First-principles data

rhombohedral Sc2InAlN4 (scandium indium aluminum nitride) [R3m]; GGA-PBEsol; elastic stiffness coefficient c13 99.17 GPa; elastic stiffness coefficient c33 439.2 GPa; elastic stiffness coefficient c44 120.8 GPa; Poisson's ratio (Voigt–Reuss–Hill average) 0.238; polycrystalline longitudinal sound velocity 8.428 km/s; shear sound speed (polycrystalline) 4.943 km/s
rhombohedral BiCa2IO6 [R3]; GGA-PBEsol; elastic stiffness coefficient c13 49.76 GPa; elastic stiffness coefficient c33 90.64 GPa; elastic stiffness coefficient c44 30.29 GPa; Poisson's ratio (Voigt–Reuss–Hill average) 0.322; polycrystalline longitudinal sound velocity 4.620 km/s; shear sound speed (polycrystalline) 2.366 km/s
BaAu2Ga [R-3m]; GGA-PBEsol; elastic stiffness coefficient c13 37.98 GPa; elastic stiffness coefficient c33 79.75 GPa; elastic stiffness coefficient c44 14.66 GPa; direction-averaged Drude plasma frequency 5.531 eV; in-plane Drude plasma frequency 6.526 eV; ⟨ρλ⟩ (orientational average) 14.06 10⁻¹⁶ Ω m²
tetragonal Zr4FeNi intermetallic [P4/mmm]; GGA-PBEsol; elastic stiffness coefficient c13 100.8 GPa; elastic stiffness coefficient c33 170.9 GPa; elastic stiffness coefficient c44 42.18 GPa; maximum spin magnetic moment on a single atom 0.662 μB; Poisson's ratio (Voigt–Reuss–Hill average) 0.352; polycrystalline longitudinal sound velocity 4.928 km/s
rhombohedral InGa3Al4As8 (indium gallium aluminum arsenide) [R3m]; r2SCAN meta-GGA; elastic stiffness coefficient c13 34.85 GPa; elastic stiffness coefficient c33 147.7 GPa; elastic stiffness coefficient c44 37.65 GPa; Poisson's ratio (Voigt–Reuss–Hill average) 0.250; empirical Vickers hardness estimate 6.488 GPa; polycrystalline longitudinal sound velocity 5.322 km/s
tetragonal Mg2HgZnTe4 (magnesium mercury zinc telluride) [P-4m2]; GGA-PBEsol; elastic stiffness coefficient c13 34.50 GPa; elastic stiffness coefficient c33 52.78 GPa; elastic stiffness coefficient c44 18.38 GPa; Poisson's ratio (Voigt–Reuss–Hill average) 0.345; polycrystalline longitudinal sound velocity 3.339 km/s; shear sound speed (polycrystalline) 1.625 km/s
tetragonal TaRh intermetallic [P4/mmm]; HSE12; elastic stiffness coefficient c13 191.6 GPa; elastic stiffness coefficient c33 459.3 GPa; elastic stiffness coefficient c44 115.1 GPa; Poisson's ratio (Voigt–Reuss–Hill average) 0.348; polycrystalline longitudinal sound velocity 5.049 km/s; shear sound speed (polycrystalline) 2.439 km/s
rhombohedral BaO8S2Sr [R-3]; HISS+SOC; elastic stiffness coefficient c13 35.13 GPa; elastic stiffness coefficient c33 55.09 GPa; elastic stiffness coefficient c44 34.70 GPa; Poisson's ratio (Voigt–Reuss–Hill average) 0.292; polycrystalline longitudinal sound velocity 4.426 km/s; shear sound speed (polycrystalline) 2.397 km/s
rhombohedral CSnZr2 [R-3m]; GGA-PBEsol; elastic stiffness coefficient c13 91.57 GPa; elastic stiffness coefficient c33 236.5 GPa; elastic stiffness coefficient c44 49.28 GPa; direction-averaged Drude plasma frequency 4.742 eV; in-plane Drude plasma frequency 5.295 eV; ωp ∥ c 3.374 eV
tetragonal BeZn2CdTe4 (beryllium zinc cadmium telluride) [P-42m]; GGA-PBEsol; elastic stiffness coefficient c13 39.41 GPa; elastic stiffness coefficient c33 69.09 GPa; elastic stiffness coefficient c44 30.08 GPa; Poisson's ratio (Voigt–Reuss–Hill average) 0.300; polycrystalline longitudinal sound velocity 3.762 km/s; shear sound speed (polycrystalline) 2.011 km/s
rhombohedral Rb4CdP2 (rubidium cadmium phosphide) [R-3m]; HSE06 hybrid DFT; elastic stiffness coefficient c13 7.09 GPa; elastic stiffness coefficient c33 36.20 GPa; elastic stiffness coefficient c44 4.94 GPa; Poisson's ratio (Voigt–Reuss–Hill average) 0.295; polycrystalline longitudinal sound velocity 2.872 km/s; shear sound speed (polycrystalline) 1.550 km/s
tetragonal NaZn2AlTe4 (sodium zinc aluminum telluride) [I-42m]; optPBE-vdW; elastic stiffness coefficient c13 29.27 GPa; elastic stiffness coefficient c33 42.32 GPa; elastic stiffness coefficient c44 15.26 GPa; Poisson's ratio (Voigt–Reuss–Hill average) 0.345; polycrystalline longitudinal sound velocity 3.361 km/s; shear sound speed (polycrystalline) 1.634 km/s
trigonal BaSn2Te3 (barium tin telluride) [P-3m1]; GGA-PBEsol; elastic stiffness coefficient c13 33.77 GPa; elastic stiffness coefficient c33 63.80 GPa; elastic stiffness coefficient c44 39.24 GPa; Poisson's ratio (Voigt–Reuss–Hill average) 0.262; polycrystalline longitudinal sound velocity 3.452 km/s; shear sound speed (polycrystalline) 1.960 km/s
rhombohedral CdInPSe [R3m]; GGA-PBEsol; elastic stiffness coefficient c13 37.80 GPa; elastic stiffness coefficient c33 104.9 GPa; elastic stiffness coefficient c44 19.66 GPa; Poisson's ratio (Voigt–Reuss–Hill average) 0.326; polycrystalline longitudinal sound velocity 4.138 km/s; shear sound speed (polycrystalline) 2.104 km/s
tetragonal PtCu2Ga intermetallic [P4/mmm]; GGA-PBEsol; elastic stiffness coefficient c13 153.1 GPa; elastic stiffness coefficient c33 229.5 GPa; elastic stiffness coefficient c44 75.10 GPa; Poisson's ratio (Voigt–Reuss–Hill average) 0.359; polycrystalline longitudinal sound velocity 4.573 km/s; shear sound speed (polycrystalline) 2.145 km/s
RbAu3Te2 [P-3m1]; WC (remark: doubtful: it relaxed to a cell whose proportions differ from the given one's by over 8%); elastic stiffness coefficient c13 18.46 GPa; elastic stiffness coefficient c33 16.30 GPa; elastic stiffness coefficient c44 23.66 GPa; Poisson's ratio (Voigt–Reuss–Hill average) 0.280; polycrystalline longitudinal sound velocity 1.976 km/s; shear sound speed (polycrystalline) 1.092 km/s
MgAuZn2 [I4/mmm]; HSE06 hybrid DFT; elastic stiffness coefficient c13 75.04 GPa; elastic stiffness coefficient c33 101.8 GPa; elastic stiffness coefficient c44 58.44 GPa; Poisson's ratio (Voigt–Reuss–Hill average) 0.321; polycrystalline longitudinal sound velocity 3.814 km/s; shear sound speed (polycrystalline) 1.957 km/s
tetragonal CdHgZn2Te4 (cadmium mercury zinc telluride) [I-4]; GGA-PBEsol; elastic stiffness coefficient c13 37.96 GPa; elastic stiffness coefficient c33 60.26 GPa; elastic stiffness coefficient c44 25.38 GPa; Poisson's ratio (Voigt–Reuss–Hill average) 0.321; polycrystalline longitudinal sound velocity 3.317 km/s; shear sound speed (polycrystalline) 1.702 km/s
Li2TlAsI6 [R-3]; GGA-PBEsol; elastic stiffness coefficient c13 7.20 GPa; elastic stiffness coefficient c33 15.57 GPa; elastic stiffness coefficient c44 7.27 GPa; Poisson's ratio (Voigt–Reuss–Hill average) 0.245; polycrystalline longitudinal sound velocity 2.202 km/s; shear sound speed (polycrystalline) 1.279 km/s
D022 Al3Nb; GGA-PBEsol; elastic stiffness coefficient c13 50.21 GPa; elastic stiffness coefficient c33 285.6 GPa; elastic stiffness coefficient c44 110.3 GPa; Poisson's ratio (Voigt–Reuss–Hill average) 0.175; polycrystalline longitudinal sound velocity 7.814 km/s; shear sound speed (polycrystalline) 4.904 km/s
tetragonal TaV2Ga intermetallic [P4/mmm]; GGA-PBEsol; elastic stiffness coefficient c13 120.0 GPa; elastic stiffness coefficient c33 300.8 GPa; elastic stiffness coefficient c44 86.34 GPa; direction-averaged Drude plasma frequency 3.351 eV; in-plane Drude plasma frequency 3.217 eV; ωp ∥ c 3.605 eV
tetragonal BeCd4Se5 (beryllium cadmium selenide) [I-4]; GGA-PBEsol; elastic stiffness coefficient c13 48.47 GPa; elastic stiffness coefficient c33 74.41 GPa; elastic stiffness coefficient c44 27.73 GPa; Poisson's ratio (Voigt–Reuss–Hill average) 0.342; polycrystalline longitudinal sound velocity 3.853 km/s; shear sound speed (polycrystalline) 1.890 km/s
rhombohedral AuCa2IO2 [R-3m]; GGA-PBEsol; elastic stiffness coefficient c13 32.38 GPa; elastic stiffness coefficient c33 106.2 GPa; elastic stiffness coefficient c44 16.33 GPa; Poisson's ratio (Voigt–Reuss–Hill average) 0.325; polycrystalline longitudinal sound velocity 3.929 km/s; shear sound speed (polycrystalline) 1.999 km/s
trigonal KIrSe2 (potassium iridium selenide) [P-3m1]; optB88-vdW; elastic stiffness coefficient c13 34.92 GPa; elastic stiffness coefficient c33 88.62 GPa; elastic stiffness coefficient c44 29.54 GPa; Poisson's ratio (Voigt–Reuss–Hill average) 0.278; polycrystalline longitudinal sound velocity 3.841 km/s; shear sound speed (polycrystalline) 2.131 km/s
Pd2PtSn [P4/mmm]; HSE06 hybrid DFT; elastic stiffness coefficient c13 140.2 GPa; elastic stiffness coefficient c33 256.4 GPa; elastic stiffness coefficient c44 81.83 GPa; Poisson's ratio (Voigt–Reuss–Hill average) 0.334; polycrystalline longitudinal sound velocity 4.486 km/s; shear sound speed (polycrystalline) 2.241 km/s
tetragonal MgRhCu2 intermetallic [I4/mmm]; GGA-PBEsol; elastic stiffness coefficient c13 139.4 GPa; elastic stiffness coefficient c33 153.9 GPa; elastic stiffness coefficient c44 94.91 GPa; direction-averaged Drude plasma frequency 4.935 eV; in-plane Drude plasma frequency 4.774 eV; ωp ∥ c 5.241 eV
tetragonal Ca2ZnSn intermetallic [P4/mmm]; GGA-PBEsol; elastic stiffness coefficient c13 35.07 GPa; elastic stiffness coefficient c33 54.32 GPa; elastic stiffness coefficient c44 38.63 GPa; Poisson's ratio (Voigt–Reuss–Hill average) 0.250; polycrystalline longitudinal sound velocity 4.105 km/s; shear sound speed (polycrystalline) 2.371 km/s
Ba2SrIn [P4mm]; GGA-PBEsol; elastic stiffness coefficient c13 10.75 GPa; elastic stiffness coefficient c33 17.63 GPa; elastic stiffness coefficient c44 11.14 GPa; direction-averaged Drude plasma frequency 2.658 eV; in-plane Drude plasma frequency 3.017 eV; ωp ∥ c 1.730 eV
tetragonal BeAg2Br4 (beryllium silver bromide) [I-42m]; GFN1-xTB (tight binding); elastic stiffness coefficient c13 18.60 GPa; elastic stiffness coefficient c33 30.13 GPa; elastic stiffness coefficient c44 5.94 GPa; Poisson's ratio (Voigt–Reuss–Hill average) 0.392; polycrystalline longitudinal sound velocity 2.370 km/s; shear sound speed (polycrystalline) 1.000 km/s
tetragonal Sr3Al2O6 (strontium aluminum oxide) [I4/mmm]; GGA-PBEsol; elastic stiffness coefficient c13 62.62 GPa; elastic stiffness coefficient c33 236.2 GPa; elastic stiffness coefficient c44 70.73 GPa; Poisson's ratio (Voigt–Reuss–Hill average) 0.263; polycrystalline longitudinal sound velocity 6.843 km/s; shear sound speed (polycrystalline) 3.883 km/s
trigonal KInSe2 (potassium indium selenide) [P-3m1]; rev-vdW-DF2; elastic stiffness coefficient c13 17.41 GPa; elastic stiffness coefficient c33 72.01 GPa; elastic stiffness coefficient c44 20.70 GPa; Poisson's ratio (Voigt–Reuss–Hill average) 0.265; polycrystalline longitudinal sound velocity 3.738 km/s; shear sound speed (polycrystalline) 2.114 km/s
tetragonal PtAuAg2 intermetallic [P4mm]; GGA-PBEsol; elastic stiffness coefficient c13 146.8 GPa; elastic stiffness coefficient c33 194.2 GPa; elastic stiffness coefficient c44 58.73 GPa; direction-averaged Drude plasma frequency 7.063 eV; in-plane Drude plasma frequency 7.338 eV; ωp ∥ c 6.477 eV